First-principles data

* dissociation of adsorbed CH$_3$OH into adsorbed CH$_2$OH and H on CO-precovered Ru(0001) (5.9 CO per nm²), slab cell with a surface area of 1.02 nm²: RPBE//rev-vdW-DF2 (remark: any barrier to entering the layer is left out) energy of the transition state relative to the gas-phase reactant 0.96 eV
* dissociation of adsorbed RhH(CO)$_4$ into adsorbed Rh(CO)$_4$ and H on NH-precovered Rh(111) (6.0 NH per nm²), slab cell with a surface area of 1.01 nm²: RPBE//rev-vdW-DF2 (remark: the layer rearranges into a higher form than its reference, and a lower one may exist; the top lies below the separated reactants or products) energy of the transition state relative to the gas-phase reactant -0.89 eV
* the reaction SiH2I2* → SiHI2* + H* on Si-terminated tetragonal MoSi2(112) precovered with 6.5 Br per nm², 1.24 nm² cell: rev-vdW-DF2 (remark: this method missed its lab check on clean surfaces' barriers; the layer has a lower arrangement that the search missed; the surface itself rearranges; the layer rearranges into a higher form than its reference, and a lower one may exist) energy of the transition state relative to the gas-phase reactant 1.10 eV
* reaction Mo(CH2CHCH2)Cp(CO)2* → Mo(CH2CHCH2)(CO)2* + (Cp)* on Mo(321) precovered with 6.6 CO per nm², slab cell with a surface area of 1.67 nm²: optB88-vdW//rev-vdW-DF2 (remark: the same calculation in rev-vdW-DF2 missed its lab check on clean surfaces' barriers; the barrier may be far too high, as the path may not begin at the reactant's lowest pose; the path may rise further; any barrier to entering the layer is left out; only an estimate, as no saddle converged) energy of the transition state relative to the gas-phase reactant -0.57 eV